Simulation summary

Calculations on V_O defect in the interface region of a-ZrO2 on a-Al2O3 (0.1 Å from interface 1 in a-Al2O3, coordinated by 1 Al and 2 Zr, EF at the a-ZrO2 VBM, chemical potential referenced to O2 molecules) with HSE06 (remark: one site in one model; the defect moves or rebonds away from this site; not checked against measurements) yield a defect formation energy in charge state +1 of 1.09 eV.
Calculations on an O atom (bonded to 2 Ga and 1 Zn at 1.82 to 2.14 Å) in a-InGaZnO4 at a low density of 4.75 g/cm³ (quenched structure 2, no defects) with HSE06 on r2SCAN geometries (remark: such values missed their lab check; a learned potential made the glass) yield a C_Q (e²qQ/h) of ¹⁷O of -5.65 MHz.
With r2SCAN + T-matrix and Boltzmann transport, we obtain for Be on C's site in 3C-SiC [F-43m] (charge +4, Be relaxed off the site, like an interstitial beside a vacancy, no free-carrier scattering, 1e20 defects/cm³, 300 K, relaxation-time approximation) (remark: this method missed its lab check on dopants that give free carriers; the defect's scattering is probably a little low; may not be converged in the phonon mesh) a cut-off frequency below which phonon modes account for 50% of the lattice heat conduction of 2.1 THz and a phonon mean free path at 50% cumulative thermal conductivity of 2900 nm.
With r2SCAN+rVV10 with PBEsol's Born charges and ε∞, we obtain for TiO2 in the rutile structure with V on 2 of the Ti sites and N on 2 of the O sites in 8 formula units (configuration: lowest energy found, geometry: stress-free, space group: P1, axes: ideal rutile with a ≤ b, single domain, 0 K, fixed strain) (remark: this method missed its lab check; the cell is polar, so this may be a frozen ferroelectric's response; undoped rutile TiO2 comes out much too soft) a ΔD/(ε0 ΔE) along c between E = ±1 MV/cm of 113, a field-induced polarisation along c at 1 MV/cm, stiffer sense of 7.91 μC/cm2, a charged energy density at 1 MV/cm along c, in the less polarisable sense of 3.76 J/cm³, an induced polarization at 1 MV/cm in the softer direction along the c axis of 11.87 μC/cm2 and an electrostatic energy density stored under a field of 1 MV/cm applied in the softer sense of the c axis of 6.41 J/cm³.
Calculations on the initial uptake of methoxo(methyl)bis(methylcyclopentadienyl)hafnium after the inhibitor aniline (100 Pa; a full layer wherever it stays) on bare Cu(111) surface relative to amorphous SiO2 with 4.1 OH nm⁻² (at 10 Pa precursor) with transition-state theory on rev-vdW-DF2//r2SCAN+rVV10 (no better than guessing on published processes) (remark: this method missed its lab check on sticking probabilities; first steps on ideal surfaces, not a film's selectivity; one patch of a glass that a learned potential made; the limits are for a further step that takes 1 s or no time; the reference surface relaxed to a lower form; the slab has a lower form; this approach missed its lab check on selectivity; uptake on Cu(111) may be too low) yield a lower limit of the common logarithm of the Cu(111)-to-SiO2 uptake-rate ratio at 150 °C of -11.7, a lower limit of the common logarithm of the Cu(111)-to-SiO2 uptake-rate ratio at 250 °C of -10.0, a lower limit of the common logarithm of the Cu(111)-to-SiO2 uptake-rate ratio at 350 °C of -8.3, a maximum log10 ratio of uptake rates, Cu(111) over SiO2, at 150 °C (upper bound) of -3.4, a maximum log10 ratio of uptake rates, Cu(111) over SiO2, at 250 °C (upper bound) of -3.3 and a maximum log10 ratio of uptake rates, Cu(111) over SiO2, at 350 °C (upper bound) of -2.7.
Calculations on polar orthorhombic (Pca21) ZrO2 with Gd on 3.12% of the cation sites and F on 1.56% of the anion sites (stress-free, one quasi-random Zr31GdO63F cell, single domain, axis 1 the long one and 3 along the polarization as counted from fluorite) with HSE06 (remark: not checked against measurements) yield a d33 piezoelectric coefficient of -1.6 pm/V, a d31 piezoelectric coefficient of -4.4 pm/V, a d32 piezoelectric coefficient of -2.5 pm/V, a d15 piezoelectric coefficient of -4.1 pm/V, a d24 piezoelectric coefficient of 7.3 pm/V and a piezoelectric strain coefficient d33,f of a laterally clamped film, along c of -3.57 pm/V.
With rev-vdW-DF2, we obtain for IrH(CO)3 adsorbed on IrAl(110) exposing both Al and Ir atoms (remark: some starts fell apart, so it may be short-lived) an Ir–H bond length in the adsorbate of 1.94 Å.
With DD-PBE0 on HSE06 geometries, we obtain for interstitial Mo in monoclinic HfO2 [P21/c] (charge +1, spin 1/2, about C1 symmetry, nucleus: O with 4 Hf at 2.15 to 2.40 Å and 1 Mo at 2.20 Å, 2.2 Å from the atom with the most spin) an isotropic ¹⁷O hyperfine constant A_iso of -1.14 MHz, a ¹⁷O anisotropic HFCC A_aniso (A∥ = A_iso + 2A_aniso) of -2.37 MHz, a ¹⁷O nuclear quadrupole coupling e²Qq/h of -2.19 MHz and a Voronoi atomic spin population ρ of 0.021 electrons.